Simulation summary

r2SCAN run on Co2 Ir1 Mo2 Pt3 [Pmm2] finished: atomic volume = 14.3 Å³/atom
r2SCAN+rVV10 run on C2 F6 Ni6 Si1 [P-31m] finished: atomic volume = 10.3 Å³/atom
r2SCAN run on Ge2 Pb1 Si1 [Pmm2], (001) in-plane biaxial strain of -0.75% finished: distance from silicon to the furthest atom in its first coordination sphere = 2.643 Å, strain perpendicular to the (001) plane = 0.626 %
r2SCAN run on CdGaAlSe2TeS [P1] (remark: doubtful) finished: harmonic average of the effective mass of holes over crystal directions = 0.538 m_0
HSE06 run on Cs1 S3 Sn1 [P-1] finished: calculated bandgap = 2.82 eV [observed: band gap 2.44 eV (triclinic)]
PBEsol+D3 run on C1 O2 [P42/mnm], at 2 GPa finished: lowest optical phonon frequency at Γ (imaginary shown as negative) = 125.5 1/cm
HSE06 run on Cs1 N2 Sb1 [Fd-3m], at 2 GPa finished: lattice parameter a = 8.811 Å, crystal density = 5.490 g/cm³, average nearest-neighbor distance = 2.344 Å, shortest N nearest-neighbour distance = 1.908 Å, distance from nitrogen to the furthest atom in its first coordination sphere = 1.908 Å, volume change = -1.893 %
SevenNet-0 (machine-learned potential) run on Cd2 Mo1 N4 W1 [P-6m2] (remark: doubtful: it relaxed to a cell whose proportions differ from the given one's by over 8%; without LO-TO splitting) finished: ω_max(Γ) = 719 1/cm
r2SCAN run on Mo1 Ta4 [I4/m] finished: lattice parameter a = 7.364 Å, c-axis lattice parameter = 3.244 Å, crystal density = 15.48 g/cm³, average nearest-neighbor distance = 2.769 Å
DD-RSH-CAM run on Na5 Np1 O6 [C2/m], (100) in-plane biaxial strain of +1.5% finished: calculated bandgap = 5.63 eV
GFN1-xTB (tight binding) run on Nb1 S6 W2 [Cm] finished: DOS within ~0.2 eV of EF = 0.636 states/eV per atom
v2-sregTM run on Ge1 Te2 [P63mc] finished: DOS within ~0.2 eV of EF = 0.576 states/eV per atom
PET-MAD-S 1.6+D3(BJ) (machine-learned potential) run on Ag2 Na2 P1 Rb2 Sb1 [Pm] finished: K0 = 26 GPa
r2SCAN+rVV10 run on Hf2 S1 Se7 Zr2 [P3m1] finished: calculated bandgap = 0.54 eV
PBEsol run on Mn1 O6 Sr2 W1 [P21/c], +2.4% (100) biaxial strain, out-of-plane dimension fixed (remark: not the ground state) finished: average electron effective mass = 0.76 m_0
SCAN+rVV10 run on La2 Mg1 Zn3 [P4/mmm], +3% [110]/[001] shear strain finished: calculated bandgap = 0.00 eV